Q: What does r2SCAN meta-GGA give for double perovskite NaLa₂RuO₆?
A: The spin-spiral stabilization energy relative to the most stable collinear configuration is 0.9 meV per magnetic atom, the spin-spiral rotation angle per unit length is 200 ° per nm, the spin-spiral wavelength λ is 18 angstrom and the deviation from collinearity of the nearest mutually rotated spins in the spin spiral is 59 deg.